DFT results

Calculations on atomic bromine adsorbed on the (111) surface of Cu (Fm-3m) (close-packed, square-faceted A steps separated by 12.4 Å terraces on unreconstructed vicinal (557), one Br for every 7.6 Å of step) with r²SCAN+rVV10 on rescaled PBEsol geometries (remark: this method missed its lab check) yield a binding energy to the step (from its best terrace site to its best step site, positive if it gathers at steps) of 0.26 eV, a change in the step energy per length (on moving the Br from the terrace to the step) of -34 meV/Å, a log10 of the ratio of its best step site's occupancy to its best terrace site's (dilute Boltzmann estimate at 25 °C) of 4.4, a log10 of the ratio of its best step site's occupancy to its best terrace site's (dilute Boltzmann estimate at 200 °C) of 2.8 and a log10 of the ratio of its best step site's occupancy to its best terrace site's (dilute Boltzmann estimate at 400 °C) of 2.0.